Simulation summary

We ran r2SCAN meta-GGA on a (010)-oriented SrSb2 surface (space group P2_1/m) (10.8 Å film) and found that its electronic density of states near the Fermi level (within about 0.2 eV) is 0.679 states/eV per atom.

We ran rMS-RPBEl on a (110)-oriented Ti3FeRh2 surface (space group P4/mmm) (6.2 Å film) (remark: doubtful) and found that its electronic density of states near the Fermi level (within about 0.2 eV) is 0.844 states/eV per atom.

We ran DFT (PBEsol) on Ir3Pt (space group P4/mmm) and found that its electronic density of states near the Fermi level (within about 0.2 eV) is 1.020 states/eV per atom and its average v_F is 5.086 10⁵ m/s.

We ran v2-sregTM on the (10-10) surface of Bi2AsTe (space group R-3m) (6.5 Å film) (remark: doubtful) and found that its electronic density of states near the Fermi level (within about 0.2 eV) is 0.464 states/eV per atom.

We ran HSE06 hybrid DFT on a (001)-oriented slab of ScPdGa (about 8 Å thick, with Si for the outermost Ga) and found that its electronic density of states near the Fermi level (within about 0.2 eV) is 0.332 states/eV per atom.

We ran MS-PBEl on a (10-10) film of V2W (about 11 Å thick ({211} on the underlying cubic axes), with Cr for the outermost V) and found that its electronic density of states near the Fermi level (within about 0.2 eV) is 0.972 states/eV per atom.

When the (11-20) surface of BaRhCu2 (space group R-3m) (8.5 Å film) is calculated with r2SCAN+SOC, the electronic density of states near the Fermi level (within about 0.2 eV) is 0.516 states/eV per atom.

We ran optB88-vdW on a (001)-oriented NP-LaPdSn surface (4.0 Å film) and found that its electronic density of states near the Fermi level (within about 0.2 eV) is 0.892 states/eV per atom.

When a (001)-oriented slab of La3Ga2Ge4 (about 8 Å thick (on the ordered crystal's own axes), with Zn for the outermost Ga) is calculated with DFT (PBEsol), the electronic density of states near the Fermi level (within about 0.2 eV) is 0.427 states/eV per atom.

We ran r2SCAN meta-GGA on the (100) surface of YFeCrSi2 (space group I-4m2) (7.7 Å film) and found that its electronic density of states near the Fermi level (within about 0.2 eV) is 0.546 states/eV per atom, its spin polarisation near the Fermi level is 9.71 % and its maximum site-projected spin moment is 3.385 μ_B.

When the (101) surface of BaScAu (space group P4/nmm) (12.1 Å film) is calculated with HSE06 hybrid DFT, the electronic density of states near the Fermi level (within about 0.2 eV) is 1.032 states/eV per atom.

We ran DFT (PBEsol) on a (001)-oriented WPd4 surface (space group I4/m) (5.7 Å film) (remark: doubtful: this method may have relaxed the cell to another structure than the given one) and found that its electronic density of states near the Fermi level (within about 0.2 eV) is 1.032 states/eV per atom.

When the (101) surface of Y4ScCu5 (space group P4/mmm) (13.3 Å film) is calculated with DFT-LDA, the electronic density of states near the Fermi level (within about 0.2 eV) is 0.809 states/eV per atom.

We ran DFT (PBEsol) on the (10-10) surface of Nb3V3Pt2 (space group R32) (4.0 Å film) and found that its electronic density of states near the Fermi level (within about 0.2 eV) is 1.196 states/eV per atom.

When a (001)-oriented slab of MoRu6 (about 12 Å thick ({210} on the underlying cubic axes)) is calculated with HSE06 hybrid DFT, the electronic density of states near the Fermi level (within about 0.2 eV) is 0.808 states/eV per atom.

When a (0001)-oriented Pt2AgTe3 surface (space group P-3m1) (10.3 Å film) is calculated with DFT (PBEsol), the electronic density of states near the Fermi level (within about 0.2 eV) is 0.297 states/eV per atom.

We ran MS-PBEl on the (101) surface of MgAu5Cu4 (space group P4/mmm) (12.4 Å film) and found that its electronic density of states near the Fermi level (within about 0.2 eV) is 0.326 states/eV per atom.

We ran r2SCAN+rVV10 on a (0001)-oriented RuIr2Co2 surface (space group R-3m) (10.5 Å film) and found that its electronic density of states near the Fermi level (within about 0.2 eV) is 1.127 states/eV per atom, its spin polarisation near the Fermi level is -9.94 % and its maximum site-projected spin moment is 2.223 μ_B.

We ran r2SCAN+SOC on a (110)-oriented Y5Bi4Se surface (space group I4/m) (20.6 Å film) and found that its electronic density of states near the Fermi level (within about 0.2 eV) is 0.292 states/eV per atom.

We ran vdW-DF2 on Ti4Pt5Zn (space group P4/mmm) and found that its electronic density of states near the Fermi level (within about 0.2 eV) is 0.921 states/eV per atom.

When ZrAgAl (space group P-6m2) is calculated with MS-B86bl, the electronic density of states near the Fermi level (within about 0.2 eV) is 0.651 states/eV per atom and the average v_F is 3.821 10⁵ m/s.

We ran HSE12s+SOC on a (110)-oriented slab of Ru4RhAl5 (about 9 Å thick ({310} on the underlying cubic axes), with Ga for the outermost Al) and found that its electronic density of states near the Fermi level (within about 0.2 eV) is 0.448 states/eV per atom.

When Hf4PdCu (space group P4/mmm) is calculated with N12, the electronic density of states near the Fermi level (within about 0.2 eV) is 0.629 states/eV per atom.

We ran r2SCAN meta-GGA on a (11-20)-oriented TaMo6 surface (space group R-3) (17.6 Å film) and found that its electronic density of states near the Fermi level (within about 0.2 eV) is 0.680 states/eV per atom.